BiSb<sub>3</sub>Se<sub>2</sub>Te<sub>4</sub> (space group R3m) by rev-vdW-DF2 -> lattice constant a 4.258 Å, cell length c 59.68 Å, theoretical density 6.607 g/cm3, mean nearest-neighbor separation 3.008 Å
CoAuTe4 (space group P21/c) by DFT-PBE -> average DOS within approximately ±0.4 eV of the Fermi level 0.507 states/eV per atom
Ga<sub>4</sub>AlPSb<sub>4</sub> (space group Cm) by DFT-PBE -> lattice constant a 14.23 Å, b-axis lattice constant 4.301 Å, cell length c 10.53 Å, theoretical density 4.881 g/cm3, mean nearest-neighbor separation 2.574 Å, conventional-cell β 119.5 deg
spinel CdY<sub>2</sub>Se<sub>4</sub>, shear strain of +1.5% between the [110] and [001] directions by GLLB-SC -> calculated energy band gap 1.61 eV
SiAl (space group Cmmm) by PET-OMAD-S (machine-learned potential) -> V/N 15.3 Å³ per atom
Hg<sub>2</sub>CrO<sub>3</sub> (space group C2/c) by PBE+U -> ΔE<sub>f</sub> -1.21 eV per atom
Pb<sub>3</sub>P<sub>2</sub>As<sub>4</sub>I<sub>4</sub> (space group P3m1) by PET-OMAD-S (machine-learned potential) (remark: doubtful: it includes the strain energy of another functional's geometry) -> ΔE<sub>f</sub> 0.18 eV per atom
ordered Ga<sub>1.5</sub>Al<sub>0.5</sub>O<sub>3</sub> (space group R3), (0001) biaxial strain, ε = +1% by MACE-MPA-0 (machine-learned potential) -> V/N 9.8 Å³ per atom
Pt (platinum) (space group Fm-3m), (111) biaxial strain, ε = +1.2% by PBE+SOC -> Fermi-level density of states 1.562 states/eV per atom, mean carrier speed at the Fermi energy 3.951 10⁵ m/s
ordered ZnS<sub>0.5</sub>Se<sub>0.5</sub> (space group P3m1) by DFT (r2SCAN) -> lattice constant a 3.906 Å, cell length c 25.57 Å, theoretical density 4.755 g/cm3, mean nearest-neighbor separation 2.371 Å, shortest bond length from Se to its first coordination sphere 2.420 Å, distance from selenium to the furthest atom in its first coordination sphere 2.451 Å
CsH (cesium hydride) (space group Pm-3m) by SevenNet-0 (machine-learned potential) -> longitudinal acoustic velocity (polycrystalline average) 2.726 km/s, transverse elastic wave velocity in the polycrystal 1.265 km/s, Debye temperature from elastic constants 138.9 K
AlBN<sub>2</sub> (space group Pmma) by hybrid DFT (HSE06) -> calculated energy band gap 3.58 eV
Ge3N4 (space group P31c), -1.5% uniaxial strain along [1-100] by DFT-PBEsol (remark: doubtful) -> hole effective mass (harmonic mean over directions) 1.374 mₑ
Al<sub>5</sub>Co<sub>2</sub>MnPtAu (space group Pm) by PET-OMat-S (machine-learned potential) -> Voigt–Reuss–Hill shear modulus 53.32 GPa, Hill-averaged Young's modulus 141.9 GPa, Voigt-Reuss-Hill Poisson ratio ν<sub>VRH</sub> 0.330, longitudinal acoustic velocity (polycrystalline average) 4.935 km/s, transverse elastic wave velocity in the polycrystal 2.484 km/s, Debye temperature from elastic constants 348.7 K
NiIrCl<sub>6</sub> (space group C2) by DFT (LDA) -> net magnetic moment μ 0.13 μB/atom
zinc silicate-II by DFT-PBEsol -> calculated energy band gap 2.71 eV; vs measured: Zn2SiO4 (willemite, R-3): band gap = 5.4 eV